Computed values

| Formula | Symmetry | System | Method | Volume [Å³/atom] |
|---|---|---|---|---|
| ordered Sn0.5Ge0.5 | P-3m1, #164 | - | GFN1-xTB (tight binding) | 29 |
| MgTiCuZn | F-43m | +2% biaxial strain in the (110) plane | HSE06 hybrid DFT | 16 |
| AsB2N | P-4m2, #115 | at 5 GPa | r2SCAN meta-GGA | 9 |
| TaAl2Cu | P4/mmm | - | r2SCAN meta-GGA | 15 |